Simulation summary

Ti(SO3)(SO4) in R3 by r²SCAN+rVV10 → hole self-trapping energy 1.33 eV, self-trapped hole level depth 2.56 eV
diaspore (aluminum oxyhydroxide) in Pnma by r²SCAN+rVV10 → hole self-trapping energy 0.83 eV, self-trapped hole level depth 2.47 eV